Calculated properties

Calculations on AcAsO (Cmcm) with r²SCAN yield a rigidity modulus of 38 GPa and an E-modulus of 96 GPa.
Calculations on Ca2GeV2O8 (C2/m) with r2SCAN+U yield a rigidity modulus of 56 GPa and an E-modulus of 149 GPa.
With r2SCAN+rVV10, we obtain for Sb3O4Cl (P2/c) a rigidity modulus of 20 GPa and an E-modulus of 51 GPa.
With r²SCAN, we obtain for Cu2ZnSnTeSe3 (Cm) a rigidity modulus of 26 GPa and an E-modulus of 68 GPa.
Calculations on Na4Sc3InSi8O24 (P2) with r²SCAN yield a rigidity modulus of 62 GPa and an E-modulus of 157 GPa.
With r²SCAN, we obtain for ZrSnTe (P4/nmm) a rigidity modulus of 57 GPa and an E-modulus of 141 GPa.
With r2SCAN+rVV10, we obtain for Cu2BeGeTe4 (I-42m) a rigidity modulus of 29 GPa and an E-modulus of 74 GPa.
Calculations on Sb8S3 (R-3m) with r2SCAN+D4 yield a rigidity modulus of 21 GPa and an E-modulus of 53 GPa.
With r²SCAN, we obtain for Y2Ge (Cmcm) a rigidity modulus of 37 GPa and an E-modulus of 93 GPa.
Calculations on La3Zn4Ga4 (Immm) with r²SCAN yield a rigidity modulus of 43 GPa and an E-modulus of 108 GPa.
Calculations on NaGdCu6O8 (Pm-3) with r2SCAN+U yield a rigidity modulus of 56 GPa and an E-modulus of 151 GPa.
With r²SCAN, we obtain for Gd2Cu2Sn (P4/mbm) a rigidity modulus of 38 GPa and an E-modulus of 99 GPa.
Calculations on Hf2Co (Fd-3m) with r²SCAN yield a rigidity modulus of 56 GPa and an E-modulus of 148 GPa.
With GGA-PBEsol, we obtain for ZrMo3N4 (Pm-3m) a rigidity modulus of 83 GPa and an E-modulus of 229 GPa.
With r2SCAN+rVV10, we obtain for Al2GeSe (I-42d) a rigidity modulus of 35 GPa and an E-modulus of 90 GPa.
Calculations on TlGaO2 (Ima2) with r²SCAN yield a rigidity modulus of 19 GPa and an E-modulus of 54 GPa.
Calculations on KCu2Se2 (I4/mmm) with r2SCAN+rVV10 yield a rigidity modulus of 17 GPa and an E-modulus of 46 GPa.
With r²SCAN, we obtain for Fe2Co5Ge (Pbam) a rigidity modulus of 70 GPa and an E-modulus of 188 GPa.
Calculations on Li2AgPS4 (Pmn21) with r²SCAN yield a rigidity modulus of 15 GPa and an E-modulus of 41 GPa.
Calculations on ilmenite-type ZnTiO3 with r2SCAN+rVV10 yield a rigidity modulus of 66 GPa and an E-modulus of 179 GPa.
With r2SCAN+rVV10, we obtain for Li4CdIn3 (P-4m2) a rigidity modulus of 28 GPa and an E-modulus of 69 GPa.
With r2SCAN+rVV10, we obtain for CuPt-ordered InSb0.5As0.5 a rigidity modulus of 24 GPa and an E-modulus of 63 GPa.
With r2SCAN+U, we obtain for FeVMoO7 (P-1) a rigidity modulus of 25 GPa and an E-modulus of 68 GPa.
Calculations on stannite CuZn2InS4 with r²SCAN yield a rigidity modulus of 31 GPa and an E-modulus of 83 GPa.
Calculations on Zr2Co2Zn (P4/mbm) with r2SCAN+rVV10 yield a rigidity modulus of 56 GPa and an E-modulus of 146 GPa.
Calculations on LiV4O5F7 (P1) with r2SCAN+U yield a rigidity modulus of 55 GPa and an E-modulus of 127 GPa.
Calculations on Ba2Mn2O5 (Cmcm) with r2SCAN+U yield a rigidity modulus of 62 GPa and an E-modulus of 153 GPa.
Calculations on La2WN3 (Immm) with r²SCAN yield a rigidity modulus of 82 GPa and an E-modulus of 210 GPa.
Calculations on CoSb2O6 (P-31m) with r²SCAN yield a rigidity modulus of 65 GPa and an E-modulus of 169 GPa.
With r²SCAN, we obtain for Zn2NiTa2O8 (C2/c) a rigidity modulus of 58 GPa and an E-modulus of 156 GPa.
With r2SCAN+rVV10, we obtain for AgCu2NbSe4 (P-42m) a rigidity modulus of 19 GPa and an E-modulus of 48 GPa.
Calculations on MnFe4Ga (P-3m1) with r²SCAN yield a rigidity modulus of 70 GPa and an E-modulus of 176 GPa.